1. LiLuO2 (lithium lutetium oxide) (R-3m, No. 166): PBE density 6.13 g/cm³, cohesive energy 5.82 eV/atom
2. fresnoite (Ba2TiSi2O8): evGW0 calculated band gap 7.37 eV